DFT results

| formula | case | method | remark | E_bind of O (isolated-atom reference, positive = stable against loss of the atom), same charge 0 with and without the atom [eV] | energy required to remove the bound O as a free atom when the Fermi level lies at the 4H-SiC valence band maximum (VBM) [eV] | BE w.r.t. free O atom (positive = bound, midgap EF in 4H-SiC) [eV] |
|---|---|---|---|---|---|---|
| near-interfacial C DB (three back bonds to Si) with added O in a stack of SiO2 on {0001}-oriented 4H-SiC | 4H-SiC(000-1) C-face/SiO2, interface no. 2, 0.9 Å on the semiconductor side | DFT-r2SCAN | one site in one model; the site was built around H, so may be tight; a lower structure may be missing; not checked against measurements | 3.97 | 4.21 | 3.97 |